Calculated properties

α-In2Se3-type monolayer of Ga2S3 in its polar form, the polar form is taken with its fourfold metal below and sixfold above, doped by two symmetric gates, carriers at 300 K, atoms held fixed, steps are vacuum above minus below, each extrapolated to the plane midway between the outermost atoms by r²SCAN+rVV10 (remark: not checked against measurements) => potential step ΔV at 10×10¹³ cm⁻² hole doping -1310.9 mV, potential step ΔV at 3×10¹³ cm⁻² hole doping -1513.3 mV, potential step ΔV at 1×10¹³ cm⁻² hole doping -1568.7 mV, Δφ at zero carrier concentration -1596.2 mV, Δφ (1×10¹³ electrons/cm²) -1596.5 mV, Δφ (3×10¹³ electrons/cm²) -1594.1 mV